Simulation summary

BaPd2Ga (No. 166), (11-20) face, 6.6 Å film / optPBE-vdW / electronic density of states near the Fermi level (within about 0.2 eV) 0.481 states/eV per atom
C54-TiSi2, (110) face, 4.1 Å film / optB88-vdW / electronic density of states near the Fermi level (within about 0.2 eV) 0.490 states/eV per atom
Cs2PdAuO4 (No. 38) / HSE06 / electronic density of states near the Fermi level (within about 0.2 eV) 0.276 states/eV per atom
Ti2W (No. 11), (010) face, 4.5 Å film / PBEsol / electronic density of states near the Fermi level (within about 0.2 eV) 1.555 states/eV per atom